1. GeSi5 (I-4m2), at 1 GPa: Tersoff (force field) volume 20.2 Å³ per atom
2. FeNi2 (#65), (100) in-plane biaxial strain of +0.75%: PBE lattice constant a 3.503 Å, lattice constant b 10.75 Å, lattice constant c 3.584 Å, density 8.526 g/cm³, mean distance to the nearest neighbour 2.497 Å, shortest distance from Fe to its first shell of neighbours 2.494 Å [experiment: unstrained FeNi2 (awaruite, Pm-3m): density 8.1 g/cm³ (natural mineral, specific gravity, minor Co, S and SiO2)]
3. C5GeSn6 (#8): PBEsol density of states within about 0.4 eV of the Fermi level 0.086 states/eV per atom
4. Ge2Si (#12), (001) in-plane biaxial strain of +0.5%: PBEsol longest distance from Si to its first shell of neighbours 2.419 Å, strain normal to the (001) plane -0.312 %
5. As2Cl2MoTa (#8), uniaxially strained by +1.2% along [001]: PBE+D3(BJ) lattice constant a 12.30 Å, lattice constant b 3.241 Å, lattice constant c 5.799 Å, density 7.387 g/cm³, mean distance to the nearest neighbour 2.483 Å, shortest distance from Cl to its first shell of neighbours 2.450 Å
6. BeCd2Se2Te (#156): PBE hole mass (harmonic mean over directions) 0.232 m_e, shear modulus (Hill average) 19.22 GPa, Young's modulus (Hill average) 50.82 GPa, elastic constant C11 73.20 GPa, elastic constant C12 31.92 GPa
7. BLaO3 (#62): r2SCAN (remark: without LO-TO splitting) highest zone-center phonon frequency 1378 cm⁻¹
8. NiAs-type CuSn (P63/mmc): CHGNet 0.3.0 (machine-learned potential) (remark: without LO-TO splitting) highest zone-center phonon frequency 193 cm⁻¹